Simulation summary

DFT-PBEsol run on YNiF5 (100) (C2/c), 8.1 Å thick layer (remark: not the ground state) finished: largest atomic spin magnetic moment = 1.642 μ_B
SevenNet-l3i5+D3(BJ) (machine-learned potential) run on rhombohedral NdAl3B4O12, neutral Vac_Al center, 40-atom supercell, referenced to the pure elements finished: defect formation enthalpy ΔH_f = 12.9 eV
DFT-PBEsol run on Nb4NiPt (P4mm) finished: bulk modulus B_0 = 206 GPa
optPBE-vdW run on PdAuAgIn (100) (I-4m2), 8.3 Å thick layer (remark: doubtful: it includes the strain energy of another functional's geometry) finished: surface energy σ = 0.9 J/m²
GAM run on PtCu3Al (R3m), neutral Vac_Pt center, 35-atom supercell, referenced to the pure elements (remark: doubtful: it includes the strain energy of another functional's geometry) finished: defect formation enthalpy ΔH_f = 1.6 eV
PBEsol+SOC run on Pu2SeS (P4/mmm) finished: density of states within about 0.4 eV of the Fermi energy = 2.396 states/eV per atom, largest atomic spin magnetic moment = 4.800 μ_B, maximum absolute local orbital moment = 2.220 μ_B, ΔH_mix relative to PuSe (Fm-3m) and PuS (Fm-3m) = 32.76 meV/atom
DFT-r2SCAN run on VZnGa2 (100) (I-4m2), 7.3 Å thick layer finished: theoretical bandgap energy = 0.0 eV
DFT-PBEsol run on Mo2Ge3 (100) (C2/m), 11.1 Å thick layer finished: surface energy σ = 1.3 J/m²
DFT-r2SCAN run on IrAg2Zn8 (001) (Immm), 11.3 Å thick layer (remark: doubtful) finished: density of states within about 0.2 eV of the Fermi energy = 0.316 states/eV per atom
DFT-HSE06 run on ZrRuNiIn (110) (F-43m), 9.0 Å thick layer finished: theoretical bandgap energy = 0.0 eV
DFT-PBEsol run on Mg2MnNi3 (10-10) (P63/mmc), 8.4 Å thick layer finished: surface energy σ = 1.7 J/m²
DFT-HSE06 run on Sc2Te3 (001) (Fddd), 12.2 Å thick layer finished: conduction band minimum below the vacuum level = 4.0 eV